Computed values

Crystal	Symmetry	System	Functional	Remark	Result
CoPS	P2_1/c	-	HSE06	-	calculated E_g^dir 1.773 eV; median optical transition energy 4.820 eV; total energy with respect to the Pca21 structure 2.33 meV atom⁻¹
MnCo2Ge	Fm-3m	+3% biaxial strain in the (001) plane	PBEsol+DMFT	-	largest long-lived d-shell local moment in the paramagnetic state 3.382 μB; max. instantaneous d moment 3.566 μB
CO2	Fm-3m	pressure: 4 GPa	r²SCAN+rVV10	-	calculated E_gap 0.00 eV
La10Ag8LiZn	I4/mmm	-	PBEsol	-	ΔH_f -0.19 eV/atom
Pb2ZrO4	I4/mmm	pressure: 12 GPa	GW (G0W0 from PBEsol)	-	calculated E_g^dir 2.433 eV
Cs2CuAuCl2Br4	I4/mmm	-2% axial strain in the [100] direction	HSE06	doubtful	hole effective mass (harmonic mean over directions) 0.435 m_0
Y3Sc3C2	C2/m	ordered C2/m structure with 61% unlike-atom pairs	SevenNet-l3i5 (machine-learned potential)	-	Voigt–Reuss–Hill shear modulus 34.99 GPa; E_VRH 89.44 GPa; total energy with respect to the C2-ordered phase -4.487 meV atom⁻¹; ν (Hill average) 0.278; longitudinal wave speed c_L in a polycrystal 5.350 km/s; isotropic aggregate V_S 2.967 km/s
Zn2Ge	Fm-3m	-	WC	-	density of states within about 0.2 eV of the Fermi energy 0.217 states/eV per atom; avg. Fermi velocity v_F 10.32 10⁵ m/s